bare Ru(0001), H2O adsorbed on a full inhibitor layer of ethanol (bound by EtOH → C2H5O* + ½ H2; 5.7 per nm²), 1.57 nm² cell, gas at 10 Pa / transition-state theory on optB88-vdW//r2SCAN+rVV10 (remark: r2SCAN+rVV10 missed its lab check on layers' densities and losses; includes a rearrangement of the surface) / log10 of the equilibrium fractional coverage by the intact molecule at 250 °C, ignoring reactions: -8.2
bare W(110), MoCl5 adsorbed on a full inhibitor layer of p-toluidine (bound by toluidine → C7H8N* + ½ H2; 2.0 per nm²), less one molecule per cell,, 1.48 nm² cell, gas at 10 Pa / transition-state theory on rev-vdW-DF2//r2SCAN+rVV10 (remark: not checked against measurements; with estimated vibrations) / log10 of the equilibrium fractional coverage by the intact molecule at 400 °C, ignoring reactions: 0.0
amorphous SiO2 with 4.1 OH per nm², AlCl3 adsorbed on a full inhibitor layer of (dimethylamino)trimethylsilane (bound by SiMe3(NMe2) + H* → SiC3H9* + C2H7N; 2.8 per nm²), less one molecule per cell,, 1.45 nm² cell, gas at 10 Pa / transition-state theory on r2SCAN+rVV10 (remark: not checked against measurements; one patch of a glass that a learned potential made; the slab has a lower form; with estimated vibrations) / log10 of the equilibrium fractional coverage by the intact molecule at 250 °C, ignoring reactions: -0.1
a-Al₂O₃ (7.2 OH/nm²), MoCl5 adsorbed on a full inhibitor layer of CF3COOH (bound by CF3COOH + OH* → C2O2F3* + H2O; 3.6 per nm²), surface cell area 1.11 nm², p = 10 Pa / transition-state theory on r2SCAN+rVV10 (remark: not checked against measurements; one patch of a glass that a learned potential made; the slab has a lower form; with estimated vibrations) / log10 of the equilibrium fractional coverage by the intact molecule at 400 °C, ignoring reactions: -9.6
amorphous Si₃N₄ film surface with NH₂ and NH site densities of 4.3 and 4.3 nm⁻², respectively, (tert-butyl)(dimethylamino)dimethylsilane adsorbed, surface cell area 1.16 nm², p = 10 Pa / transition-state theory on rev-vdW-DF2//r2SCAN+rVV10 (remark: not checked against measurements; one patch of a glass that a learned potential made; the slab has a lower form) / log10 of the equilibrium fractional coverage by the intact molecule at 250 °C, ignoring reactions: -9.2
clean TiN (100) facet, bis(ethylcyclopentadienyl)ruthenium adsorbed on a full inhibitor layer of 1,3-dimethylimidazol-2-ylidene (bound by IMe → C5H7N2* + ½ H2; 3.4 per nm²), surface cell area 1.78 nm², p = 10 Pa / transition-state theory on rev-vdW-DF2//r2SCAN+rVV10 (remark: not checked against measurements; its electronic state is in doubt; with estimated vibrations) / log10 of the equilibrium fractional coverage by the intact molecule at 250 °C, ignoring reactions: -8.7